| formula | symmetry | system | functional | result | experiment |
|---|---|---|---|---|---|
| InBiO₄ | Cmmm | (001) plane strained biaxially by -1.5% | HISS | computed minimum direct energy gap 2.315 eV; energy relative to the unstrained structure 5.084 meV atom⁻¹; average in-plane normal stress (+ tensile, − compressive) -4.286 GPa | - |
| ordered Ga₀.₇₅Al₀.₂₅P₀.₅As₀.₅ | R3m | (112̄0) plane strained biaxially by +1% | HSE06 | computed minimum direct energy gap 1.884 eV | - |
| wurtzite ZnO | P63mc | +1.8% shear strain between [1-100] and [11-20] | r²SCANh | computed minimum direct energy gap 2.090 eV | unstrained ZnO (P63mc): band gap = 3.2 eV (bulk) |
| ordered Mg₀.₂₅Cd₀.₇₅Se₀.₂₅Te₀.₇₅ | P3m1 | -1.5% axial strain in the [112̄0] direction | r2SCAN | computed minimum direct energy gap 0.982 eV | - |
| ScInS2 | R3m | - | HSE06 | computed minimum direct energy gap 2.218 eV | - |
| KSrAs | F4̄3m | - | RS-DDH | computed minimum direct energy gap 2.314 eV | - |
| Mg₂BN₂Br | C2/c | - | HSE06 | computed minimum direct energy gap 5.099 eV | - |
| CuBOSe | Cc | at p = 1.5 GPa | HISS+SOC | computed minimum direct energy gap 3.106 eV | - |
| Sr₃PbO₄ | Amm2 | - | evGW0@r²SCAN | computed minimum direct energy gap 2.941 eV | - |
| Ba₂AgPO₆ | I4/m | - | HISS | computed minimum direct energy gap 1.989 eV | - |
| AgNa₂YCl₆ | R3 | in the KNa₂YCl₆ lattice | TASK | computed minimum direct energy gap 5.571 eV | - |
| SnC | P4₂/mnm | +0.5% axial strain in the [001] direction | r²SCANh | computed minimum direct energy gap 1.768 eV | - |